First-principles data

tetragonal Ta4N5 (I4/m), aluminum at an interstitial site (Al_i)
functional: r²SCAN
volume that one added Al atom takes up: 3.1 Å³
change of the cell's net moment with one Al atom added: 0.00 μB

triclinic Zr7O8N4 (P1), aluminum at an interstitial site (Al_i)
functional: r²SCAN
volume that one added Al atom takes up: 12.5 Å³
change of the cell's net moment with one Al atom added: 0.00 μB